At the r2SCAN level, CeZr$_{2}$O$_{6}$ (P4$_{2}$/nmc, #137) shows a density of 6.47 g/cm³, an energy above competing phases of 69 meV/atom and a cohesive energy of 7.26 eV/atom. At the r²SCAN+rVV10 level, RbCuWS$_{4}$ (I$\bar{4}$, #82) shows a density of 4.40 g/cm³ and a cohesive energy of 4.53 eV/atom. According to r²SCAN+U+rVV10, PbMn2O4 (P21/m) has a density of 6.76 g/cm³ and an energy above competing phases of 51 meV/atom. At the r²SCAN+rVV10 level, ZnAl4TcS8 (Pmn2_1, No. 31) shows a density of 3.53 g/cm³, an energy above competing phases of 59 meV/atom and a cohesive energy of 4.50 eV/atom. According to r2SCAN, NaMoF$_{4}$ (P2/c, #13) has a density of 3.93 g/cm³, an energy above competing phases of 29 meV/atom and a cohesive energy of 4.43 eV/atom. At the r2SCAN level, half-Heusler LiInSn (F$\bar{4}$3m, #216) shows a density of 5.25 g/cm³, an energy above competing phases of -51 meV/atom and a cohesive energy of 2.70 eV/atom. At the PBE level, LaIrAl2Si (I4mm) shows a density of 7.03 g/cm³, an energy above competing phases of 9 meV/atom, a cohesive energy of 5.44 eV/atom and a states at Fermi level of 0.45 per eV per atom. At the r2SCAN level, HfIr$_{2}$Pd (P4/mmm, #123) shows a density of 18.01 g/cm³, a cohesive energy of 6.95 eV/atom and a states at Fermi level of 0.56 per eV per atom.